First-principles data

transition-state theory on optB88-vdW//r2SCAN+rVV10 predicts that the reaction O-[C4H12NSi]* + Hf(OiPr)4 → O-Hf(OiPr)3* + [C4H12NSi]OiPr (Hf(OiPr)4 = tetraisopropoxohafnium) at a full inhibitor layer of bis(dimethylamino)dimethylsilane (bound by SiMe2(NMe2)2 + H* → SiC4H12N* + C2H7N; 1.7 per nm²) on a-HfO2 with a surface OH coverage of 6.7 per nm² (1.19 nm² slab cell, gas phase at 10 Pa) (remark: not checked against measurements; crowded by its periodic images; one patch of a glass that a learned potential made; with estimated vibrations) has a log10 of the rate constant of the reaction from the adsorbed state in s⁻¹ (250 °C) of -8.0.